{"formula": "clean Cu₂O(111) surface", "case": "ordered monolayer of the phosphonic acid C18H39O3P (R-PO(OH)2 → RPO3H* + H*, R = octadecyl, H* on a surface anion), packing density 4.84 molecules/nm², 3 per supercell", "xc": "optB88-vdW on rev-vdW-DF2 geometries", "remark": "this kind of calculation missed its lab check; such changes were mostly too negative; a non-stoichiometric surface may be more stable; not every molecule is bonded to the surface; protons moved, so the layer isn't quite the equation's product; includes a rearrangement of the surface", "work function change upon coating (vacuum level shift, no band bending) [eV]": -1.16}
{"formula": "hydroxylated α-Al₂O₃(0001) (15.3 bridging OH/nm²)", "case": "ordered monolayer of the silanetriol C8H20O3Si (O-H* + R-Si(OH)3 → O-Si(OH)2R* + H2O, R = octyl), packing density 3.41 molecules/nm², 2 per supercell", "xc": "optB88-vdW on rev-vdW-DF2 geometries", "remark": "this kind of calculation missed its lab check; such changes were mostly too negative; the silanes aren't cross-linked", "work function change upon coating (vacuum level shift, no band bending) [eV]": 1.55}